{"compound": "HfVSi", "space_group": "P4/nmm", "method": "r2SCAN meta-GGA", "formation energy from the elements [eV atom⁻¹]": -0.78}
{"compound": "AgAlTe₂", "space_group": "I4̄2d", "method": "r²SCAN+rVV10", "compression modulus [GPa]": 50}
{"compound": "HfMnSi", "space_group": "Pnma", "system": "(2 1 0)-oriented surface", "method": "r2SCAN meta-GGA", "workfunction [eV]": 4.43}
{"compound": "BaYCuS3", "space_group": "Cmcm", "method": "r²SCAN+rVV10", "net spin moment [μB per atom]": 0.00}
{"compound": "monoclinic CuF₂", "method": "r²SCAN+U", "formation energy from the elements [eV atom⁻¹]": -1.88, "measured": "formation enthalpy -543 kJ/mol (298 K)"}
{"compound": "zinc-blende InP", "space_group": "F-43m", "method": "DD-r²SCANH with spin-orbit coupling", "calculated energy gap [eV]": 1.53, "measured": "band gap 1.35 eV (cubic (-43m))"}
{"compound": "Hf₃Zn₃N", "space_group": "Fd3̄m", "method": "r2SCAN meta-GGA", "formation energy from the elements [eV atom⁻¹]": -0.80}
{"compound": "ZrTi₅C₆", "space_group": "C2/m", "method": "r2SCAN meta-GGA", "net spin moment [μB per atom]": 0.00}
{"compound": "OsAl₃", "space_group": "P6₃/mmc", "system": "(101̄0)-oriented surface", "method": "r2SCAN meta-GGA", "surface energy [J m-2]": 1.65}
{"compound": "Sc3GaN", "space_group": "Pm-3m", "method": "isotropic Eliashberg theory in r²SCAN", "Tc (iso. Eliashberg, r2SCAN) [K]": 0.0}
{"compound": "SnP₂S₆", "space_group": "R3", "method": "r²SCAN+rVV10", "modulus of rigidity [GPa]": 17, "E-modulus [GPa]": 42}
{"compound": "Ti₄N₅", "space_group": "I4/m", "method": "anisotropic Eliashberg theory in r²SCAN", "Tc within anisotropic Migdal-Eliashberg theory at the r2SCAN level [K]": 15.7}
{"compound": "TaNbO₂N₂", "space_group": "P2₁", "method": "DD-r²SCANH with spin-orbit coupling", "calculated energy gap [eV]": 2.90}
{"compound": "ordered Sn₀.₇₅Ge₀.₂₅O₂", "space_group": "P3₂21", "method": "G0W0 from r²SCAN (with r²SCAN's spin-orbit coupling added)", "calculated minimum direct band gap (G0W0+SOC) [eV]": 4.56, "calculated minimum direct gap minus fundamental gap from G0W0 with spin-orbit coupling [eV]": 0.00}
{"compound": "In₂Te₂S", "space_group": "Imm2", "method": "derived from AMSET without the carriers' screening of phonons (r²SCAN's bands fitted to HSE06's, with spin-orbit coupling), and from the phonons' Boltzmann equation (r²SCAN+rVV10)", "figure of merit zT at 600 K and optimal hole doping, with κl scaled from its 300 K value": 0.271}
{"compound": "Y₂PdSb₂", "space_group": "P6₃mc", "method": "r2SCAN meta-GGA", "net spin moment [μB per atom]": 0.00}